Simulation summary

DFT-PBEsol gives RuTa₂Ge₂ (space group P4/mbm, no. 127) a density of states within about 0.2 eV of the Fermi level of 0.319 states/eV per atom, a shear modulus (Hill average) of 110.0 GPa, a Young's modulus (Hill average) of 281.4 GPa, an elastic constant C11 of 370.5 GPa, an elastic constant C12 of 167.6 GPa and an elastic constant C13 of 136.1 GPa.
DFT-PBEsol predicts that Ga₄AgNi (space group P4/mmm, no. 123) (uniaxially strained by -1% along [001]) has a density of states within about 0.2 eV of the Fermi level of 0.344 states/eV per atom and a uniaxial stress, positive in tension of -0.434 GPa.